Simulation summary

[HSE06] ordered Hf₀.₅Zr₀.₅O₂ (Pc, no. 7), N_O–Si_Hf complex, polar orthorhombic phase, Hf and Zr in alternate (001) planes, charge +2, spin 1/2, on the O site with 2 Hf and 2 Zr at a mean 2.19 Å, about C1 symmetry, nucleus: Hf with 7 O at 2.09 to 2.24 Å, 3.5 Å from the atom with the most spin (remark: the isotropic part lacks core polarization): A_iso(¹⁷⁷Hf) = -4.73 MHz, ¹⁷⁷Hf dipolar HFC A_dip (A∥ = A_iso + 2A_dip) = -0.34 MHz
[PBEsol on HSE06 geometries] 4H-SiC (P63mc), F on C's site next to vanadium (V, which isn't a vacancy) on Si's site, 4H polytype, charge +2, spin 1, on the hexagonal site of C and the quasi-cubic site of Si, about C1 symmetry, nucleus: V with 3 C at 1.99 to 2.03 Å and 1 F at 2.06 Å, part of the defect and with the most spin (remark: not checked against measurements): CQ(⁵¹V) = -5.94 MHz
[r2SCAN] Ga₂O₃ with an amorphous structure, O atom (bonded to 4 Ga; 2.98 Å from the defect) at interstitial H (charge -1; as H on metal; nearest metals Ga at 1.5 Å, Ga at 2.6 Å, Ga at 2.6 Å, Ga at 2.7 Å and Ga at 3.4 Å) (remark: not checked against measurements; a learned potential made the glass; usually not the lowest form at this charge; without the cell's charged background, about 0.2 eV higher per unit of positive charge; with the core hole its sign may differ): initial-state ΔBE(O 1s) vs. the O mean in the defect-free film = -0.13 eV, change in the atom's initial-state O 1s binding energy on introducing the defect = 0.07 eV
[r2SCAN molecular dynamics] reconstructed clean monoclinic HfO₂(001) in which each replaced O then gave way to 2 F, at 2.8 per nm², recoil ejection of Hf from the surface, kick along the outward normal to the Hf atom, which has 4 Hf-O and 2 Hf-F bonds to the surface and lies 1.21 Å below the highest atom, 1.06 nm² cell at 0 K, one trajectory after a recoil of 17.24 eV, the departing fragment being the kicked atoms with any ligands that hung on them, less any that have broken away: sphere-projected magnetic moment of the leaving fragment at 13.74 fs = 0.00 μ_B, sphere-projected magnetic moment of the leaving fragment at 25.52 fs = 0.00 μ_B, sphere-projected magnetic moment of the leaving fragment at 41.54 fs = 0.00 μ_B, sphere-projected magnetic moment of the leaving fragment at 58.96 fs = 0.00 μ_B, sphere-projected magnetic moment of the leaving fragment at 79.94 fs = 0.00 μ_B, sphere-projected magnetic moment of the leaving fragment at 109.33 fs = 0.00 μ_B
[rev-vdW-DF2] reaction Rh(acac)(cod)* + O* → Rh(cyclo[CH2CH2CHCHCH2CHCHCH])(acac)* + OH* on Rh(211) precovered with 7.9 O per nm², 1.78 nm² cell, acac: acetylacetonate, cod: 1,5-cyclooctadiene (remark: the layer rearranges into a higher form than its reference, and a lower one may exist): C–H distance in the transition state, breaking bond = 1.39 Å, transition-state H–O distance for the bond being formed = 1.30 Å, imaginary frequency of the transition state (magnitude, rigid slab) = 1341 cm^-1, q_Bader(ads) at the TS = 0.32 e, zero-point energy correction to the forward activation energy = -0.16 eV
[rev-vdW-DF2] SiHI₂ on Si/Ti-terminated Ti₅Si₃(0001) (remark: the program warned about an electronic state; some starts fell apart, so it may be short-lived): Bader net charge Q_ads = -0.84 e, work function change upon adsorption at one adsorbate per 1.44 nm² = -0.03 eV, highest harmonic wavenumber of the adsorbate = 1748 cm^-1
[r2SCAN] w-aluminum nitride, C_N–Hf_Al complex, in its lowest form at each charge (remark: not checked against measurements): relaxation volume ΔV_rel of the -1 charge state, Fermi energy at the valence band edge = 13.4 Å³, V_rel (q = -1, EF = CBM) = 6.6 Å³, strain derivative of the defect formation energy, dE_f/dε, for biaxial tension in the (001) plane, q = -1, EF at the VBM = -421 meV/%, dE_f/dε for uniaxial stress ∥ [100] (ε > 0 in tension, q = -1, EF = E_VBM, min. over orientations) = -154 meV/%, strain coefficient of the formation energy (tension positive) for uniaxial loading along [100] with free lateral relaxation, most positive over orientations, charge -1, Fermi level at EV = -143 meV/%
[r2SCAN molecular dynamics] single layer of MoS₂, one impact of a neutral 75 eV Ar atom, incident along the normal, aimed at a point 0.1 Å from the highest atom, which is S, on a line that passes 0.10 Å from S at the top and 1.73 Å from Mo 1.6 Å below the top, slab at 0 K (remark: not checked against measurements; a longer run might end differently; one trajectory, not a mean): number of unrestored bonds in the slab between the remaining atoms, after relaxing = 0.00, newly formed bond count in the slab among the atoms that remain, after relaxation = 0.00
[r2SCAN+rVV10] P21/c HfO₂ with N substituting on 3.12% of anion sites, charge-balanced by O vacancies at 1.56% site concentration, clamped to the polar phase's (001) plane at 0% biaxial strain, in its own lowest orientation, Hf32O61N2 cell: mean Hf charge state from Bader partitioning, positive for electron loss = 2.71 e, mean N charge state from Bader partitioning, positive for electron loss = -1.76 e, mean O charge state from Bader partitioning, positive for electron loss = -1.36 e
[r2SCAN ΔSCF] Mo(110)/a-Al₂O₃/Mo(110) MIM structure with 6.2 added oxygen atoms per nm², added Cl atom (bonded to 2 Al at 2.22 to 2.49 Å and 1 Mo at 2.48 Å; 2.2 Å into the amorphous Al2O3 from the electrode's outer plane) at interstitial Cl (2.2 Å into the amorphous Al2O3 from the electrode's outer plane) in a stack (remark: atoms' shifts narrowly missed their lab check; one small model of the interface; the stack has a lower, rebuilt form; includes a wider rearrangement of the stack; the oxide's binding energies are probably too high): Cl 2p3/2 BE (vs. EF, calibrated to one measured line) = 199.84 eV
[PBEsol ΔSCF on HSE06 geometries] monoclinic HfO₂(001) slab supported on non-crystalline SiO₂, Hf atom (bonded to 6 O at 2.02 to 2.64 Å and 1 Si at 2.69 Å; 1.9 Å from the defect's centre; 1.1 Å into the monoclinic HfO2 from the interface) at an O vacancy (charge -1; spin moment 1 μB; 0.6 Å into the amorphous SiO2 from the interface) in a stack (remark: atoms' shifts narrowly missed their lab check; one small model of the interface; the frozen core made Hf's shifts 21% too large in test molecules): initial-state binding-energy shift ΔE_init of Hf 4f w.r.t. the interior average of pristine monoclinic-phase HfO₂ = -0.73 eV, final-state term of ΔEB(Hf 4f) relative to the mean EB inside defect-free monoclinic HfO₂ = -0.49 eV
[PBE0-D3(BJ)//ωB97X-D3(BJ)] the gas-phase ligand exchange Al(CH3)2Cl + SiH(CH3)3 → AlH(CH3)2 + SiCl(CH3)3 (remark: not checked against measurements; the saddle lies below the separated products): enthalpy of activation at 298 K (singlet pathway, from separated reactants) = 55.0 kJ mol⁻¹